First-principles data

Task: estimate the DFT-r2SCAN result for tetragonal Ag2CuW (space group No. 123).
Answer: formation energy 0.47 eV per atom

Q: What does DFT-PBEsol give for CdZn4Se5 (space group R3m) (remark: without LO-TO splitting)?
A: The ω_max(Γ) is 238 cm-1.

Task: estimate the PET-OMat-S (machine-learned potential) result for orthorhombic CdH5KNa2 (space group No. 71).
Answer: formation energy -0.09 eV per atom

Task: estimate the DFT-r2SCAN result for monoclinic AlGaO8Sb2 (space group No. 3).
Answer: cell volume per atom 10.3 A^3/atom

Q: What does DFT (LDA) give for orthorhombic Br3ClCs2Hg (space group No. 71) (ε_biax = +1% in the (100) plane, all other strains zero)?
A: The total energy per atom referenced to zero strain is 1.121 meV per atom and the mean biaxial stress (tension positive) is 0.498 GPa.

Q: What does DFT-HSE06 give for rhombohedral CaI3K (space group No. 148)?
A: The highest Γ-point phonon frequency of the simulation cell is 187.6 cm-1.

Task: estimate the DFT-HSE06 result for tetragonal Ag2Ba4CCo2N (space group No. 139).
Answer: density of states N(E) averaged over approximately EF ± 0.4 eV 0.371 states/eV per atom and highest Γ-point phonon frequency of the simulation cell 719.1 cm-1

Task: estimate the DFT-HSE06 result for orthorhombic InSTe (space group No. 63).
Answer: cell volume per atom 26.5 A^3/atom

Q: What does r²SCANh give for LiFeF4 (space group Cmmm)?
A: The net spin moment is 0.00 μB/atom.

Q: What does DFT (LDA) give for W2TiSiC4 (space group P3m1) (+2% biaxial strain in the (0001) plane, other dimensions held)?
A: The density of states N(E) averaged over approximately EF ± 0.2 eV is 0.500 states/eV per atom.

Q: What does DFT-r2SCAN give for rhombohedral AlAs3In4Sb2 (space group No. 160)?
A: The cell volume per atom is 29.9 A^3/atom.

Q: What does DFT-PBEsol give for trigonal AsB6P2Sb3 (space group No. 156) (under biaxial strain of -0.8% in the (10-10) plane) (remark: without LO-TO splitting)?
A: The ω_max(Γ) is 762 cm-1.